First-principles data

Task: estimate the HSE06 result for the (10-12) surface of BaNb4O11 in P6322 (ending in O over O and 2 Nb, from the bulk band edges).
Answer: VBM depth below vacuum 7.44 eV

Task: estimate the HSE06 result for the (10-10) surface of CaCo2F6 in P-31m (ending in CoF2 over CaF2, from the bulk band edges).
Answer: VBM depth below vacuum 6.64 eV